According to r2SCAN+rVV10, the band of the Si-O stretch of OH bonded to Si (mixed with the motion of the slab's own bonds; the higher in wavenumber of 2 such; one mode per cell) at the reacting site before the step O-H* + SiMe3Cl → O-SiMe2Cl* + CH4 on amorphous SiO2 surface model (OH coverage = 4.1 nm⁻²) (1.5 nm² cell) (remark: not checked against measurements; one small patch, and a learned potential made the glass) has an IR intensity per cell with the field normal to the surface of 59 km/mol.
According to r2SCAN+rVV10, the band of the O-H stretch of OH bonded to Hf (one mode per cell) at the reacting site before the step O-H* + SiMe2(NMe2)2 → O-SiMe2(NMe2)* + HNMe2 on hydroxylated m-HfO2(-111) with 2.3 terminal and 2.3 bridging OH groups per nm² (1.3 nm² cell) (remark: not checked against measurements) has an IR intensity per cell with the field normal to the surface of 13 km/mol.
At the GGA-PBEsol level, the band of the bend of GeH bonded to three Si (2 modes per cell) at the reacting site before the step I* + H* → HI(g) (at facing atoms of two dimer rows (Si-I and Ge-H)) on otherwise H-passivated Si(001)-(2×1) surface (2.4 nm² cell) (remark: not checked against measurements) shows an IR intensity per cell with the field normal to the surface of 0.1 km/mol.
According to r2SCAN+rVV10, the band of the scissor of NH2 bonded to two Si (one mode per cell) at the reacting site before the step N-MoF5* + NH3 → N-MoF4(NH2)* + HF (earlier: MoF6 binds at N-H and loses F as HF; one surface proton had also moved) on β-Si3N4(0001) with surface densities of 6.0 nm⁻² for NH2 and 6.0 nm⁻² for NH (1.5 nm² cell) (remark: not checked against measurements) has an IR intensity per cell with the field normal to the surface of 22 km/mol.
At the r2SCAN+rVV10 level, the band of the antisymmetric deformation of CH3 bonded to Si (mixed with the antisymmetric deformation of CH3 bonded to N; 6 modes per cell) at the reacting site after the step SiMe3(NMe2) → SiMe3* + NMe2* on adsorbate-free α-Al2O3(0001) (1.4 nm² cell) (remark: not checked against measurements; the product may have lower forms) shows an IR intensity per cell with the field normal to the surface of 12 km/mol.
At the GGA-PBEsol level, the band of the rock of CH3 bonded to N (mixed with the N-C stretch of CH2 bonded to C and N; the higher in wavenumber of 2 such; 3 modes per cell) at the reacting site after the step Ge-H* + Hf(NEtMe)4 → Ge-Hf(NEtMe)3* + HNEtMe on Ge(100)-(2×1):H with one H bonded to each Ge of every dimer (1.3 nm² cell) (remark: not checked against measurements; the product may have lower forms; rough, from few k-points) shows an integrated IR absorption intensity per cell, summed over both in-plane polarisations of 260 km/mol.